Computed values

Formula & System & Functional & Remark & ΔE$_{B}$(O 1s, initial state) with respect to the pristine-film O average [eV] & Initial-state O 1s core-level binding energy shift relative to the same atom in the defect-free structure [eV] \\
\hline
low-density a-InGaZnO$_{4}$ (ρ = 5.24 g/cm³) & O atom (bonded to 2 Ga and 1 Zn; 3.34 Å from the defect) at an O vacancy (charge 0; the missing O was bonded to 1 In and 2 Zn; nearest metals In at 1.7 Å, Zn at 1.7 Å, Zn at 2.9 Å, Ga at 3.1 Å and Ga at 3.3 Å) & DFT (r2SCAN) & not checked against measurements; a learned potential made the glass; with the core hole its sign may differ & 0.04 & 0.02 \\
amorphous In-Ga-Zn oxide (In:Ga:Zn = 5:1:6) & O atom (bonded to 2 In and 1 Zn; to 2 In and 2 Zn without the defect; 2.28 Å from the defect) at an O vacancy holding one H (charge +1; as H on metal; the missing O was bonded to 1 In, 1 Ga and 1 Zn; nearest metals Zn at 1.8 Å, Ga at 2.0 Å, In at 2.7 Å, Zn at 3.3 Å and Zn at 3.4 Å) & DFT (r2SCAN) & not checked against measurements; a learned potential made the glass; without the cell's charged background, about 0.2 eV higher per unit of positive charge; with the core hole its sign may differ & -0.50 & -0.01 \\
amorphous In-Ga-Zn oxide (In:Ga:Zn = 2:2:1) & O atom (bonded to 2 In and 1 Ga; 2.56 Å from the defect) at interstitial H (charge -1; as H on metal; nearest metals In at 1.8 Å, Ga at 1.9 Å, Zn at 3.3 Å, In at 3.4 Å and In at 3.4 Å) & DFT (r2SCAN) & not checked against measurements; a learned potential made the glass; usually not the lowest form at this charge; includes a lasting rearrangement of the glass; without the cell's charged background, about 0.2 eV higher per unit of positive charge; with the core hole its sign may differ & -0.33 & -0.18 \\
amorphous In-Ga-Zn-O (In:Ga:Zn = 5:1:3) & O atom (bonded to 1 In, 1 Ga and 2 Zn; 2.55 Å from the defect) at an O vacancy holding one H (charge +1; as H on metal; the missing O was bonded to 3 In and 1 Ga; nearest metals Ga at 1.8 Å, In at 2.2 Å, In at 2.3 Å, In at 2.3 Å and In at 3.4 Å) & DFT (r2SCAN) & not checked against measurements; a learned potential made the glass; without the cell's charged background, about 0.2 eV higher per unit of positive charge; with the core hole its sign may differ & 0.20 & 0.29 \\
amorphous In-Ga-Zn-O (In:Ga:Zn = 2:1:1) & O atom (bonded to 3 In; 3.72 Å from the defect) at an O vacancy (charge +2; the missing O was bonded to 2 In and 1 Ga; nearest metals In at 2.3 Å, Ga at 2.4 Å, In at 2.4 Å, In at 2.7 Å and Ga at 3.5 Å) & DFT (r2SCAN) & not checked against measurements; a learned potential made the glass; includes a lasting rearrangement of the glass; without the cell's charged background, about 0.2 eV higher per unit of positive charge; with the core hole its sign may differ & -0.28 & 0.31 \\
amorphous In-Ga-Zn oxide (In:Ga:Zn = 4:2:3) & O atom (bonded to 3 In; 3.98 Å from the defect) at interstitial H (charge -1; as H on metal; nearest metals Zn at 1.8 Å, In at 1.9 Å, Zn at 3.0 Å, Zn at 3.1 Å and In at 3.2 Å) & DFT (r2SCAN) & not checked against measurements; a learned potential made the glass; usually not the lowest form at this charge; without the cell's charged background, about 0.2 eV higher per unit of positive charge; with the core hole its sign may differ & -0.44 & -0.25 \\
amorphous In-Ga-Zn oxide (In:Ga:Zn = 1:1:2) & O atom (bonded to 2 In and 2 Zn; 3.05 Å from the defect) at an O vacancy (charge 0; the missing O was bonded to 1 Ga and 3 Zn; nearest metals Ga at 1.4 Å, Zn at 1.7 Å, Zn at 2.0 Å, Zn at 2.2 Å and In at 2.9 Å) & DFT (r2SCAN) & not checked against measurements; a learned potential made the glass; with the core hole its sign may differ & 0.24 & 0.11 \\
amorphous In-Ga-Zn oxide (In:Ga:Zn = 3:1:2) & O atom (bonded to 2 In and 1 Ga; 2.90 Å from the defect) at an O vacancy holding one H (charge +1; as H on metal; the missing O was bonded to 1 In, 1 Ga and 2 Zn; nearest metals Ga at 1.7 Å, In at 2.2 Å, Zn at 2.9 Å, Zn at 3.0 Å and Zn at 3.0 Å) & DFT (r2SCAN) & not checked against measurements; a learned potential made the glass; includes a lasting rearrangement of the glass; without the cell's charged background, about 0.2 eV higher per unit of positive charge; with the core hole its sign may differ & 0.34 & 0.14 \\
amorphous In-Ga-Zn-O (In:Ga:Zn = 1:2:1) & O atom (bonded to 3 Ga and 1 Zn; 3.54 Å from the defect) at interstitial H (charge -1; as H on metal; nearest metals Ga at 1.7 Å, Zn at 1.7 Å, Ga at 2.5 Å, Zn at 2.7 Å and Ga at 3.0 Å) & DFT (r2SCAN) & not checked against measurements; a learned potential made the glass; usually not the lowest form at this charge; includes a lasting rearrangement of the glass; without the cell's charged background, about 0.2 eV higher per unit of positive charge; with the core hole its sign may differ & 0.05 & 0.10 \\
non-crystalline In-Ga oxide of metal composition In:Ga = 1:1 & O atom (bonded to 3 In and 1 Ga; 3.83 Å from the defect) at an O vacancy holding two H (charge 0; as two H on metals; the missing O was bonded to 1 In and 2 Ga; nearest metals Ga at 1.9 Å, Ga at 2.0 Å, In at 2.2 Å, In at 3.5 Å and Ga at 3.7 Å) & DFT (r2SCAN) & not checked against measurements; a learned potential made the glass; with the core hole its sign may differ & 0.51 & 0.06 \\
non-crystalline In-Zn oxide of metal composition In:Zn = 1:5 & O atom (bonded to 2 In and 2 Zn; 2.90 Å from the defect) at an O vacancy holding one H (charge -1; as H on metal; the missing O was bonded to 4 Zn; nearest metals Zn at 1.8 Å, Zn at 1.9 Å, Zn at 2.4 Å, Zn at 2.6 Å and Zn at 3.2 Å) & DFT (r2SCAN) & not checked against measurements; a learned potential made the glass; it may ionize in a larger cell; metals trap two of the electrons, and in HSE06 such forms are almost never as stable as charge +1; without the cell's charged background, about 0.2 eV higher per unit of positive charge; with the core hole its sign may differ & 0.02 & 0.04 \\
amorphous In-Zn oxide (In:Zn = 1:3) & O atom (bonded to 1 In and 3 Zn; 2.81 Å from the defect) at an O vacancy holding one H (charge -1; as H on metal; the missing O was bonded to 1 In and 3 Zn; nearest metals Zn at 1.5 Å, Zn at 1.7 Å, Zn at 1.8 Å, Zn at 2.6 Å and Zn at 2.9 Å) & DFT (r2SCAN) & not checked against measurements; a learned potential made the glass; metals trap two of the electrons, and in HSE06 such forms are almost never as stable as charge +1; without the cell's charged background, about 0.2 eV higher per unit of positive charge; with the core hole its sign may differ & 0.07 & -0.08 \\